PBEsol on r2SCAN geometries gives the coherent twin interface on the (111) plane in cubic aluminum antimonide (#216) (twinned by rotation, polarity preserved) (remark: not checked against measurements) a fault energy of 9.2 mJ/m².
HSE06 on r2SCAN geometries predicts that the (111)-plane intrinsic stacking fault in a random Cd₀.₇₅Hg₀.₂₅Te solid solution with the zinc blende structure (no solute redistribution) (remark: the same calculation in r2SCAN missed its lab check) has a fault energy of 12.2 mJ/m².